{"compound": "monoclinic HfO₂", "system": "pair made of a sulfur substitutional on oxygen and a tungsten substitutional on hafnium, charge 0, spin 1, on the O site with 3 Hf at a mean 2.08 Å, about C1 symmetry, nucleus: Hf with 7 O at 2.04 to 2.23 Å, 3.49 Å from the atom with the most spin", "method": "r²SCAN on HSE06 geometries", "remark": "hardly checked against measurements for such a metal; the isotropic part lacks core polarization", "A_iso(¹⁷⁷Hf) [MHz]": 5.26, "axial part (A∥ − A_iso)/2 of the ¹⁷⁷Hf hyperfine tensor [MHz]": 0.25}